Calculated properties

trigonal Rb$_2$PtF$_6$ (rubidium hexafluoroplatinate(IV)) in P-3m1 by r2SCAN, of the electrons alone, at long wavelengths => refractive index 1.539, birefringence 0.036; vs observed: refractive index = 1.541 (single crystal, middle principal value)